First-principles data

r²SCAN predicts that interstitial H in amorphous In-Sn-Zn-O with an In:Sn:Zn atomic ratio of 1:1:1 (charge -1 (hydroxyl), O–In bond length 2.09 Å, O–Sn 2.28 and 2.55 Å, H to next O 2.05 Å) (remark: a learned potential made the glass; this method's wavenumbers just missed their lab check) has an O-H stretching frequency in the harmonic approximation of 3416 1/cm, a r(O–H) of 0.982 Å and a net atomic charge of H from Bader analysis of 0.60 e. r²SCAN gives interstitial hydrogen in amorphous indium scandium oxide (In:Sc = 5:1) (q = +1, O–H configuration, O bonds to In/Sc/In of 2.14/2.17/2.35 Å, second-shortest H–O distance 1.63 Å) (remark: a learned potential made the glass; this method's wavenumbers just missed their lab check) an O-H stretching frequency in the harmonic approximation of 2875 1/cm, a r(O–H) of 1.007 Å and a net atomic charge of H from Bader analysis of 0.63 e.